Simulation summary

crystal & system & method & remark & solute energy at the fracture surface, left in place after cleavage, relative to substitutional solution in bulk Cu (negative = segregates) [eV] \\
\hline
Mg at the Σ13 (431)[-111] symmetric tilt grain boundary in fcc Cu & one solute atom per 0.98 nm² & r²SCAN & not checked against measurements & -0.73 \\